crystal & space group & system & method & remark & surface energy σ [J m⁻²] \\
\hline
Al$_{3}$Ca$_{3}$IrSi$_{2}$ & P$\bar{6}$2m & (10$\bar{1}$0) slab, 11.8 Å thin film & DFT-PBEsol & - & 1.13 \\
Ga$_{2}$Pt$_{2}$ScZn$_{2}$ & R$\bar{3}$m & (0001) slab, 13.8 Å thin film & r2SCAN+SOC & doubtful: it includes the strain energy of another functional's geometry & 1.31 \\
La6CO5 & C2/m & (010) surface, 5.5 Å film & DFT-HSE06 & doubtful: it includes the strain energy of another functional's geometry & 1.15 \\
Ge$_{2}$NbRu$_{3}$ & P4/mmm & (101) slab, 8.6 Å thin film & optB88-vdW & doubtful: it includes the strain energy of another functional's geometry & 1.92 \\
strontium selenate & Cmcm & (001) slab, 11.3 Å thin film & DFT-r2SCAN & - & 0.36 \\
CuO$_{4}$Ru & P2$_{1}$/c & (001) slab, 10.3 Å thin film & DFT-HSE06 & doubtful: it includes the strain energy of another functional's geometry & 0.63 \\
Co$_{4}$Sn$_{6}$Y & I$\bar{4}$2m & (100) slab, 9.9 Å thin film & DFT-PBEsol & - & 1.42 \\
TiNb & I4/mmm & (110) surface, 11.4 Å film & PET-OMAD-S (machine-learned potential) & - & 1.97 \\